Calculated properties

At the rev-vdW-DF2 level, a sheet of PbBr2 (P63mc) (1L) shows an electron affinity (EA) of 4.41 eV. According to GGA-PBE, ordered Sn0.5Si0.5O2(010) (Cmmm) (film thickness 9.8 Å) has a γ_surf of 1.15 J/m2. According to DFT-LDA, Ge2SiC(11-20) (P3m1) (film thickness 7.1 Å) has a valence band maximum below the vacuum level of 4.54 eV. At the r²SCAN level, GeC5Si2 (Cm) shows a formation energy from the elements of 0.22 eV/atom.